Computed values

## MgPd6Zn5 (Cmmm), (010) surface, 18.4 Å film
HSE06 results
remark: doubtful: it includes the strain energy of another functional's geometry
surface energy γ: 1.37 J m-2

## AgZn$_{4}$ (C2/m)
r²SCAN results
cell volume per atom: 14.7 A^3/atom

## Rh$_{3}$Cu (C2/m), O$_{i}^{0}$ defect, 32-atom cell
HSE06 results
density of states within about 0.4 eV of the Fermi energy: 0.743 states/eV per atom

## ZnGa$_{2}$SSe$_{3}$ (P1), Va$_{Se}^{0}$ defect (site 1 of 3), 35-atom cell
r²SCAN results
average outward relaxation of the first-neighbor shell around the defect: -0.133 Å
max. displacement of host atoms: 0.617 Å

## Cs2Ag2TiS4 (P42/mcm), Nb substituting for Ti, 1 in 4
SevenNet-0+D3(BJ) (machine-learned potential) results
substitution energy: 1.13 eV

## Sr$_{2}$RuCuO$_{6}$ (I4/m), (1 0 0) surface plane, 5.2 Å film
PBEsol results
nearest-neighbor distance averaged over all atoms: 1.899 Å
film thickness (nucleus to nucleus): 5.708 Å
minimum nearest-neighbour distance: 1.717 Å

## AgSnCl3 (R-3)
PBEsol results
cell volume per atom: 26.4 A^3/atom

## Pb$_{5}$S$_{2}$I$_{6}$ (C2/m)
HSE12s results
computed bandgap: 2.41 eV
measured: optical gap = 2.0 eV (approximate value, reflection spectra)

## Pt$_{2}$In$_{3}$, film with its surfaces parallel to the (0001) planes, about 11 Å thick, with Ga for the outermost In
OFR2 results
density of states within about 0.2 eV of the Fermi energy: 0.335 states/eV per atom

## BaIrNiAs$_{2}$ (I$\bar{4}$m2), (1 0 0) surface plane, 4.0 Å film
rev-vdW-DF2 results
remark: doubtful: it includes the strain energy of another functional's geometry
surface energy γ: 0.89 J m-2

## Ta10Ge7 (P-31m), (10-10) surface, 13.4 Å film
r2SCAN+rVV10+SOC results
electron work function: 4.77 eV

## HfTiN$_{2}$O (I4mm), vanadium substitutional on titanium, 1 in 5
DD-r2SCANH results
remark: doubtful
computed widest gap in the density of states around E$_{F}$: 1.881 eV

## BaMgO$_{2}$ (P4/nmm)
OFR2 results
m$_{e}$*: 0.52 m_e

## MgRh$_{2}$Pt (P4/mmm)
MS1 results
density of states within about 0.4 eV of the Fermi energy: 0.741 states/eV per atom

## Y2CBr2 (R-3m), sheet, 1 layer
rVV10 results
remark: doubtful
hole effective mass (harmonic mean over directions): 0.730 m_e

## KSmF4 (Pnma), (001) surface, 15.3 Å film
PBEsol results
magnetization M: 0.83 Bohr magnetons per atom